DFT results

compound	space group	method	result	experiment
InGa3	Pmmn	r²SCAN	density 6.52 g/cm³; cohesive energy (E_coh) 2.65 eV per atom; density of states at the Fermi level 0.38 per eV per atom	-
monoclinic AgScSe₂	No. 5	r2SCAN+rVV10	density 5.91 g/cm³; E_compound − E_competing phases 20 meV per atom; cohesive energy (E_coh) 4.46 eV per atom	AgScSe2 (orthorhombic, AgErSe2 type, P212121): density = 5.33 g/cm³ (X-ray density)
monoclinic CaHK₃O₈P₂	No. 12	r²SCAN	density 2.77 g/cm³; E_compound − E_competing phases -36 meV per atom; cohesive energy (E_coh) 4.98 eV per atom	-
MgAg2In	Fm-3m	r²SCAN	density 7.87 g/cm³; E_compound − E_competing phases -13 meV per atom; cohesive energy (E_coh) 2.62 eV per atom; density of states at the Fermi level 0.20 per eV per atom	-
KLuS2	P63/mmc	r²SCAN	density 4.67 g/cm³; cohesive energy (E_coh) 4.91 eV per atom	-
monoclinic Be₃Cl₅H	No. 9	r2SCAN+rVV10	density 1.89 g/cm³; E_compound − E_competing phases 17 meV per atom; cohesive energy (E_coh) 3.71 eV per atom	-
CsNaCdTe2	I-4m2	r2SCAN+rVV10	density 4.88 g/cm³; cohesive energy (E_coh) 2.65 eV per atom	-
Rb6K2Pd3Sb8	C2/m	r2SCAN+rVV10	density 4.67 g/cm³; E_compound − E_competing phases 31 meV per atom; cohesive energy (E_coh) 2.78 eV per atom; density of states at the Fermi level 0.11 per eV per atom	-
double perovskite IrNaO₆Pr₂	-	r²SCAN	density 7.49 g/cm³; E_compound − E_competing phases -18 meV per atom	-
orthorhombic B₄ReY	No. 65	PBE	density 8.49 g/cm³; E_compound − E_competing phases -8 meV per atom; cohesive energy (E_coh) 6.76 eV per atom; density of states at the Fermi level 0.31 per eV per atom	-
tetragonal O₄SbYZr₂	No. 123	r²SCAN	density 6.32 g/cm³; cohesive energy (E_coh) 6.78 eV per atom; density of states at the Fermi level 0.214 per eV per atom	-
orthorhombic AgGaPr	No. 44	r²SCAN	density 7.72 g/cm³; E_compound − E_competing phases 1 meV per atom; density of states at the Fermi level 0.49 per eV per atom	-
tetragonal Cu₂LiSe₄Ta	No. 121	r2SCAN+rVV10	density 5.90 g/cm³; E_compound − E_competing phases 21 meV per atom; cohesive energy (E_coh) 4.36 eV per atom	-
orthorhombic Li₃Mn₃O₈Rb₂	No. 21	r2SCAN+U	density 2.77 g/cm³	-
Hf2VN3	P-3m1	r²SCAN	density 11.39 g/cm³; cohesive energy (E_coh) 6.98 eV per atom; density of states at the Fermi level 0.26 per eV per atom	-
rhombohedral CsTe₄TlY₂	No. 166	r2SCAN+rVV10	density 5.84 g/cm³; E_compound − E_competing phases 2 meV per atom; cohesive energy (E_coh) 4.19 eV per atom	-